First-principles data

Calculations on ZrN (space group P$\bar{6}$2m, hexagonal) (at the lattice parameters of ZrO) with HSE06 hybrid DFT yield a density of states within about 0.2 eV of the Fermi level of 0.247 states/eV per atom.
Calculations on Ge$_3$C (space group R3m, rhombohedral) (-1.5% [11$\bar{2}$0] uniaxial strain) with DFT (PBEsol) (remark: doubtful: the average over energy may be far from the value at the Fermi level itself, and can even change the other way) yield a density of states within about 0.2 eV of the Fermi level of 0.180 states/eV per atom.
With r2SCAN+SOC, we obtain for CuGeAsTe (space group R3m) (on the lattice of CuSiAsTe) a density of states within about 0.2 eV of the Fermi level of 0.240 states/eV per atom and a mean Fermi velocity of 4.325 10⁵ m/s.
Calculations on InSn (space group P4/mmm, tetragonal) (-1% [100] uniaxial strain) with DFT-LDA yield a density of states within about 0.2 eV of the Fermi level of 0.500 states/eV per atom and a mean Fermi velocity of 11.19 10⁵ m/s.
Calculations on Cu$_2$Ga$_2$S$_5$ (space group P$\bar{3}$m1, trigonal) (at the lattice parameters of Mn$_2$Ga$_2$S$_5$) with rVV10 (remark: doubtful) yield a density of states within about 0.2 eV of the Fermi level of 0.496 states/eV per atom.
With HSE06 hybrid DFT, we obtain for Sc$_3$Zn$_2$Ge (space group P$\bar{3}$m1, trigonal) a density of states within about 0.2 eV of the Fermi level of 0.399 states/eV per atom, a shear modulus (Hill average) of 46.65 GPa, a Young's modulus (Hill average) of 118.0 GPa, an elastic constant C11 of 170.8 GPa, an elastic constant C12 of 54.29 GPa and an elastic constant C13 of 31.71 GPa.
With DFT-LDA, we obtain for HfTiSe$_4$ (space group P2/m, monoclinic) (under an applied pressure of 4 GPa) a density of states within about 0.2 eV of the Fermi level of 0.258 states/eV per atom.
With N12, we obtain for Sc$_3$N$_2$ (space group R$\bar{3}$m, rhombohedral) a density of states within about 0.2 eV of the Fermi level of 0.584 states/eV per atom.